Simulation summary

| Crystal | Space group | System | Method | Remark | Calculated band gap [eV] | expt. |
|---|---|---|---|---|---|---|
| rhombohedral CaCoNi$_{3}$O$_{8}$ | R-3m | - | DFT-PBEsol | - | 0.00 | - |
| GaSb | P2/m | on the lattice of GaBi | DFT-PBEsol | - | 0.00 | unstrained GaSb (phase not stated): band gap 0.7 eV (300 K, bulk) |
| C20H14N2O8 | P-1 | at 8 GPa | HSE06+D3(BJ) | doubtful: the cell isn't fully relaxed | 2.64 | - |
| orthorhombic B$_{6}$NP$_{5}$ | Pmm2 | biaxially strained by +3% in the (001) plane, cell otherwise fixed | TASK | - | 1.17 | - |
| XeF2 | I4/mmm | -1.5% uniaxial strain along [001] | DD-PBE0 | - | 7.19 | - |
| Rh5PtNi4 | P3m1 | -2.4% uniaxial strain along [0001] | HSE12 | - | 0.00 | - |
| fcc Ar | Fm-3m | at 4 GPa | HSE06+D3 | - | 10.87 | Ar (solid, Fm-3m) at ambient pressure: band gap 14.17 eV (Wannier exciton series limit, exciton absorption spectra) |
| rhombohedral SiNH$_{6}$F | R3m | at a pressure of 2 GPa | B3PW91 | - | 7.01 | - |
| trigonal KAcFeH$_{6}$ | P3m1 | - | DFT-HSE06 | - | 3.43 | - |
| monoclinic Mo$_{3}$VS$_{7}$Te | Pm | - | rev-vdW-DF2 | - | 0.00 | - |
| Mg2ScPd9 | R-3m | at 16 GPa | AM05 | - | 0.00 | - |
| monoclinic Pb$_{2}$Sn$_{2}$AsSb$_{3}$ | C2 | same cell size and shape as Cd$_{2}$Sn$_{2}$AsSb$_{3}$ | DFT-PBEsol | - | 0.00 | - |